* ZrPt₄Pd(0 1 0) surface in Cmcm, No. 63, film thickness 17.8 Å: TASK mean density of states in a window of roughly ±0.2 eV centred on E_F 0.615 states/eV per atom
* BaPtGe₃(1 0 0) surface in I4mm, No. 107, film thickness 9.1 Å: r2SCAN meta-GGA (remark: doubtful) mean density of states in a window of roughly ±0.2 eV centred on E_F 0.378 states/eV per atom
* FeN2 in Pnnm, (010) surface, 4.6 Å film: DFT-LDA calculated bandgap 0.00 eV
* SrAg₂Al₂(1 0 0) surface in I4/mmm, No. 139, film thickness 8.7 Å: r2SCAN meta-GGA mean nearest-neighbor separation 2.731 Å, z_max − z_min of the slab's atomic positions 6.564 Å, shortest interatomic contact 2.542 Å
* KLi₂Sb in Pmmn, No. 59: MACE-MPA-0 (machine-learned potential) Debye temperature derived from elastic moduli 228.0 K
* TiMo2 in I4/mmm, Hf substituting for Ti, 1 in 9: r2SCAN meta-GGA mean density of states in a window of roughly ±0.4 eV centred on E_F 0.847 states/eV per atom
* IrRh₆Co₇ in P3m1, No. 156: DFT-LDA (remark: doubtful: it includes the strain energy of another functional's geometry) formation energy per atom 0.10 eV atom⁻¹
* MnPd4Al5 in P4/mmm: DFT (PBEsol) mean atomic volume 13.7 Å^3/atom